Simulation summary

formula; symmetry; method; remark; density [g/cm³]
tetragonal CaMn2As2; #139; r²SCAN; elastically unstable; 4.87
tetragonal VCr5Ge2; #115; r²SCAN; -; 7.89
tetragonal strontium tetrachloroaluminate; #142; r2SCAN+rVV10; -; 2.18
cubic SrNi3Pd4O12; #204; r2SCAN+U; -; 6.88